Within DFT-PBEsol, Zr randomly substituted for Si in ZrSi2 in Cmcm, #63 (Si-site fraction 4%, overall site fraction 2.9/100) (remark: many defects may have changed form on relaxing) is found to have a typical nearest-neighbour Zr–Zr separation of 3.45 Å, a typical separation of Zr from its nearest Si neighbour of 2.69 Å and a typical nearest-neighbour Si–Si separation of 2.46 Å.